{"compound": "MgTiAuCu", "space_group": "F-43m", "method": "EAM (force field)", "bulk modulus [GPa]": 121}
{"compound": "PdPtH6", "space_group": "R-3, #148", "system": "+0.8% biaxial strain in the (10-10) plane", "method": "DFT-r2SCAN", "lowest optical phonon at the zone centre (negative if imaginary) [cm⁻¹]": 127.0}